Calculated properties

1. Te4S [P3221], temperature: 300, bands: hse06, carriers: holes, doping: 19: r²SCAN's bands fitted to HSE06's (with spin-orbit coupling) HSE06+SOC band gap of the bands used 0.90 eV
2. trigonal STe₃ [P3₁21], temperature: 300, bands: hse06, carriers: electrons, doping: 19: r²SCAN's bands fitted to HSE06's (with spin-orbit coupling) HSE06+SOC band gap of the bands used 0.99 eV
3. cubic As₂Se₆Zn₃ [I-43m], temperature: 900, bands: hse06, carriers: electrons, doping: 19: r²SCAN's bands fitted to HSE06's (with spin-orbit coupling) HSE06+SOC band gap of the bands used 2.57 eV
4. antifluorite dimagnesium germanide, temperature: 600, bands: hse06, carriers: electrons, doping: 19: r²SCAN's bands fitted to HSE06's (with spin-orbit coupling) HSE06+SOC band gap of the bands used 0.44 eV
5. rhombohedral AlGa₁₂InN₁₄ [R3]: r²SCAN's bands fitted to HSE06's (with spin-orbit coupling) HSE06+SOC band gap of the bands used 2.88 eV
6. LiZrPtIn [F-43m], temperature: 600, bands: hse06, carriers: holes, doping: 19: r²SCAN's bands fitted to HSE06's (with spin-orbit coupling) HSE06+SOC band gap of the bands used 1.45 eV
7. rhombohedral InO₆Sc₃ [R3], temperature: 900, bands: hse06, carriers: electrons, doping: 19: r²SCAN's bands fitted to HSE06's (with spin-orbit coupling) HSE06+SOC band gap of the bands used 5.65 eV
8. cubic K₂O₆PbU [Fm-3m], temperature: 900, bands: hse06, carriers: electrons, doping: 19: r²SCAN's bands fitted to HSE06's (with spin-orbit coupling) HSE06+SOC band gap of the bands used 2.83 eV
9. cubic CaPb₃Te₄ [Pm-3m], temperature: 600, bands: hse06, carriers: holes, doping: 19: r²SCAN's bands fitted to HSE06's (with spin-orbit coupling) HSE06+SOC band gap of the bands used 0.24 eV
10. orthorhombic AlGa₁₈InN₂₀ [Pmm2], temperature: 300, bands: hse06, carriers: holes, doping: 19: r²SCAN's bands fitted to HSE06's (with spin-orbit coupling) HSE06+SOC band gap of the bands used 2.56 eV
11. tetragonal AlInSb₂ [I-42d], temperature: 300, bands: hse06, carriers: electrons, doping: 19: r²SCAN's bands fitted to HSE06's (with spin-orbit coupling) HSE06+SOC band gap of the bands used 1.15 eV
12. rhombohedral Bi₃LaSr₃ [R3c], temperature: 600, bands: hse06, carriers: electrons, doping: 19: r²SCAN's bands fitted to HSE06's (with spin-orbit coupling) HSE06+SOC band gap of the bands used 0.17 eV
13. rhombohedral zirconium(II) bromide [R-3m], temperature: 600, bands: hse06, carriers: electrons, doping: 19: r²SCAN's bands fitted to HSE06's (with spin-orbit coupling) HSE06+SOC band gap of the bands used 1.07 eV
14. tetragonal beryllium arsenide [I-42d], temperature: 300, bands: hse06, carriers: electrons, doping: 19: r²SCAN's bands fitted to HSE06's (with spin-orbit coupling) HSE06+SOC band gap of the bands used 1.03 eV
15. monoclinic AuP₃Si₂ [Cc], temperature: 600, bands: hse06, carriers: electrons, doping: 19: r²SCAN's bands fitted to HSE06's (with spin-orbit coupling) HSE06+SOC band gap of the bands used 0.67 eV
16. monoclinic Sb₂Zn [P2₁/c], temperature: 600, bands: hse06, carriers: electrons, doping: 19: r²SCAN's bands fitted to HSE06's (with spin-orbit coupling) HSE06+SOC band gap of the bands used 0.80 eV
17. tetragonal AlInP₂ [I-42d], temperature: 300, bands: hse06, carriers: electrons, doping: 19: r²SCAN's bands fitted to HSE06's (with spin-orbit coupling) HSE06+SOC band gap of the bands used 2.32 eV
18. cubic C₃Lu₄ [I-43d], temperature: 600, bands: hse06, carriers: electrons, doping: 19: r²SCAN's bands fitted to HSE06's (with spin-orbit coupling) HSE06+SOC band gap of the bands used 1.13 eV
19. InAl3Sb4 [I-42m], temperature: 600, bands: hse06, carriers: electrons, doping: 19: r²SCAN's bands fitted to HSE06's (with spin-orbit coupling) HSE06+SOC band gap of the bands used 1.40 eV
20. cubic niobium iron antimonide [F-43m]: r²SCAN's bands fitted to HSE06's (with spin-orbit coupling) HSE06+SOC band gap of the bands used 1.25 eV
21. Ag3TaTe4 [P-43m], temperature: 600, bands: hse06, carriers: holes, doping: 19: r²SCAN's bands fitted to HSE06's (with spin-orbit coupling) HSE06+SOC band gap of the bands used 1.75 eV
22. GeAsTe [Pnna], temperature: 900, bands: hse06, carriers: electrons, doping: 19: r²SCAN's bands fitted to HSE06's (with spin-orbit coupling) HSE06+SOC band gap of the bands used 1.71 eV
23. triclinic SiTe₃Tl₂ [P-1], temperature: 600, bands: hse06, carriers: electrons, doping: 19: r²SCAN's bands fitted to HSE06's (with spin-orbit coupling) HSE06+SOC band gap of the bands used 1.02 eV
24. orthorhombic CsCuO₂ [Cmcm], temperature: 600, bands: hse06, carriers: holes, doping: 19: r²SCAN's bands fitted to HSE06's (with spin-orbit coupling) HSE06+SOC band gap of the bands used 2.98 eV
25. monoclinic diarsenic tritelluride [P2₁/c], temperature: 300, bands: hse06, carriers: holes, doping: 19: r²SCAN's bands fitted to HSE06's (with spin-orbit coupling) HSE06+SOC band gap of the bands used 1.06 eV
26. tetragonal Au₃CuSi₂Te₈Zn₂ [P-4]: r²SCAN's bands fitted to HSE06's (with spin-orbit coupling) HSE06+SOC band gap of the bands used 0.75 eV
27. tetragonal AuCuSiTe₄Zn [I-4], temperature: 600, bands: hse06, carriers: holes, doping: 19: r²SCAN's bands fitted to HSE06's (with spin-orbit coupling) HSE06+SOC band gap of the bands used 1.00 eV
28. AuS [C2/m], temperature: 600, bands: hse06, carriers: holes, doping: 19: r²SCAN's bands fitted to HSE06's (with spin-orbit coupling) HSE06+SOC band gap of the bands used 0.99 eV
29. monoclinic CdCuScTe₄Tl₂ [Cm]: r²SCAN's bands fitted to HSE06's (with spin-orbit coupling) HSE06+SOC band gap of the bands used 0.86 eV
30. orthorhombic Cd₂HgMg₄Sb₁₆Zn [I222], temperature: 600, bands: hse06, carriers: holes, doping: 19: r²SCAN's bands fitted to HSE06's (with spin-orbit coupling) HSE06+SOC band gap of the bands used 0.87 eV
31. tetragonal Ba₄In₂Se₅Te₂ [P4/mbm]: r²SCAN's bands fitted to HSE06's (with spin-orbit coupling) HSE06+SOC band gap of the bands used 2.49 eV
32. orthorhombic CuHfS₃Tl [Pnma]: r²SCAN's bands fitted to HSE06's (with spin-orbit coupling) HSE06+SOC band gap of the bands used 1.60 eV